We ran MS1 on Cs2VI3F [Immm] (under uniaxial strain of +1% in the [010] direction) and found that its largest local spin magnetic moment μ_spin is 2.692 Bohr magnetons.

When CaReF6 [R-3] (+2% biaxial (11-20) strain at constant perpendicular cell length) is calculated with HSE06 hybrid DFT, the largest local spin magnetic moment μ_spin is 1.820 Bohr magnetons, the strain-induced change in total energy is 3.340 meV per atom and the direction-averaged in-plane stress σip (positive for tension) is 1.996 GPa.

We ran PBE0 on xenotime-type gadolinium(III) arsenate (+1.12% shear, axes [110] and [001]) and found that its largest local spin magnetic moment μ_spin is 6.947 Bohr magnetons, its strain-induced change in total energy is 0.311 meV per atom and its σ_shear is 0.652 GPa.

We ran r²SCAN+rVV10 on AgMnInTe3 [P1] (+3% biaxial strain in the (100) plane) and found that its largest local spin magnetic moment μ_spin is 4.493 Bohr magnetons.

We ran vdW-DF-C09 on Na4IrO4 [C2/m] and found that its largest local spin magnetic moment μ_spin is 1.572 Bohr magnetons.

When MnCN2 (manganese(II) carbodiimide) [R-3m] is calculated with AM05, the largest local spin magnetic moment μ_spin is 4.304 Bohr magnetons.

When Cs2KMoBr3F3 [Fmm2] is calculated with DFT-LDA, the largest local spin magnetic moment μ_spin is 1.542 Bohr magnetons.

We ran HSE06 hybrid DFT on VInSbF6 [P3] (-1% biaxial strain in the (0001) plane) and found that its largest local spin magnetic moment μ_spin is 2.694 Bohr magnetons.

We ran PBE0-1/3 on Rb2VCl3F [Immm] (under uniaxial strain of +1.6% in the [001] direction) (remark: not the ground state) and found that its largest local spin magnetic moment μ_spin is 2.696 Bohr magnetons.

When paramontroseite vanadium(IV) oxide (+3.6% shear, axes [001] and [100]) is calculated with HISS, the largest local spin magnetic moment μ_spin is 0.874 Bohr magnetons, the strain-induced change in total energy is 2.179 meV per atom and the σ_shear is 1.834 GPa.

When Cs2VMnF6 [Fm-3m] (lattice fixed to that of Rb2VMnF6) is calculated with r2SCAN meta-GGA, the largest local spin magnetic moment μ_spin is 4.409 Bohr magnetons.

We ran HSE06 hybrid DFT on MgFeF6 [R-3] ((0001) biaxial strain, ε = +2.4%) and found that its largest local spin magnetic moment μ_spin is 3.578 Bohr magnetons.

We ran HLE17 on SrMoF6 [P312] and found that its largest local spin magnetic moment μ_spin is 1.825 Bohr magnetons.

When Sr2K2NiO2S2 [I4/mmm] is calculated with HISS, the largest local spin magnetic moment μ_spin is 1.774 Bohr magnetons.

When PdMnO2 [R-3m] is calculated with HSE06 hybrid DFT, the largest local spin magnetic moment μ_spin is 3.712 Bohr magnetons.

When Cs2KMoCl6 [Fm-3m] is calculated with OFR2, the largest local spin magnetic moment μ_spin is 2.420 Bohr magnetons.